DFT results

Q: What does HSEsol give for BeCl$_4$Li$_2$ [I$\bar{4}$2m]?
A: The compression modulus is 18 GPa.

Q: What does DFT-PBEsol give for Cd$_2$HgMg$_3$Se$_6$ [P3m1] (remark: doubtful)?
A: The directionally averaged lattice thermal conductivity κ$_L$ at 300 K is 2.695 W m-1 K-1, the κ$_L$ perpendicular to c at 300 K is 3.387 W m-1 K-1, the c-axis phonon thermal conductivity κ$_{ph}$ at T = 300 K is 1.309 W m-1 K-1 and the κ$_l$,avg (300 K, no isotope scattering) is 2.775 W m-1 K-1.

Task: estimate the PBEsol+D3(BJ) result for GaIn$_3$S$_2$SeTe [Cm].
Answer: E$_{form}$ -0.50 eV atom⁻¹

Q: What does DFT-PBEsol give for Si$_5$Sn [I$\bar{4}$m2]?
A: The compression modulus is 82 GPa.